Calculated properties

With binary-encounter-Bethe (BEB) theory on G0W0 levels//ωB97X-D3(BJ), we obtain for gaseous MoCp(allyl) (name: (allyl)(cyclopentadienyl)molybdenum) (remark: not checked against measurements; a ground state's spin is unsure) a total electron impact ionisation cross-section at 50 eV of 27.4 Å², a total electron impact ionisation cross-section at 70 eV of 28.3 Å², a total electron impact ionisation cross-section at 100 eV of 27.0 Å², a total electron impact ionisation cross-section at 200 eV of 21.0 Å², a total electron impact ionisation cross-section at 500 eV of 12.1 Å² and a total electron impact ionisation cross-section at 1000 eV of 7.32 Å².

Calculations on gaseous GeH2(NCMe) (name: (acetonitrile)dihydridogermanium) with binary-encounter-Bethe (BEB) theory on G0W0 levels//ωB97X-D3(BJ) (remark: not checked against measurements) yield a total electron impact ionisation cross-section at 50 eV of 11.6 Å², a total electron impact ionisation cross-section at 70 eV of 11.8 Å², a total electron impact ionisation cross-section at 100 eV of 11.1 Å², a total electron impact ionisation cross-section at 200 eV of 8.40 Å², a total electron impact ionisation cross-section at 500 eV of 4.78 Å² and a total electron impact ionisation cross-section at 1000 eV of 2.86 Å².

With binary-encounter-Bethe (BEB) theory on G0W0 levels//ωB97X-D3(BJ), we obtain for gaseous Ti(NMe2)3(SMe) (name: tris(dimethylamido)(methanethiolato)titanium) (remark: not checked against measurements) a total electron impact ionisation cross-section at 50 eV of 36.9 Å², a total electron impact ionisation cross-section at 70 eV of 38.5 Å², a total electron impact ionisation cross-section at 100 eV of 37.1 Å², a total electron impact ionisation cross-section at 200 eV of 29.1 Å², a total electron impact ionisation cross-section at 500 eV of 16.9 Å² and a total electron impact ionisation cross-section at 1000 eV of 10.2 Å².

With binary-encounter-Bethe (BEB) theory on G0W0 levels//ωB97X-D3(BJ), we obtain for gaseous Al(NH2)2 (name: diamidoaluminium) (remark: not checked against measurements) a total electron impact ionisation cross-section at 50 eV of 8.87 Å², a total electron impact ionisation cross-section at 70 eV of 9.12 Å², a total electron impact ionisation cross-section at 100 eV of 8.69 Å², a total electron impact ionisation cross-section at 200 eV of 6.72 Å², a total electron impact ionisation cross-section at 500 eV of 3.88 Å² and a total electron impact ionisation cross-section at 1000 eV of 2.33 Å².

Calculations on gaseous W(NtBu) (name: (tert-butylimido)tungsten) with binary-encounter-Bethe (BEB) theory on G0W0 levels//ωB97X-D3(BJ) (remark: not checked against measurements) yield a total electron impact ionisation cross-section at 50 eV of 20.6 Å², a total electron impact ionisation cross-section at 70 eV of 21.2 Å², a total electron impact ionisation cross-section at 100 eV of 20.1 Å², a total electron impact ionisation cross-section at 200 eV of 15.6 Å², a total electron impact ionisation cross-section at 500 eV of 9.01 Å² and a total electron impact ionisation cross-section at 1000 eV of 5.43 Å².

With binary-encounter-Bethe (BEB) theory on G0W0 levels//ωB97X-D3(BJ), we obtain for gaseous HfCl2I (name: dichloroiodohafnium) (remark: not checked against measurements) a total electron impact ionisation cross-section at 50 eV of 16.4 Å², a total electron impact ionisation cross-section at 70 eV of 16.5 Å², a total electron impact ionisation cross-section at 100 eV of 15.5 Å², a total electron impact ionisation cross-section at 200 eV of 11.6 Å², a total electron impact ionisation cross-section at 500 eV of 6.55 Å² and a total electron impact ionisation cross-section at 1000 eV of 3.91 Å².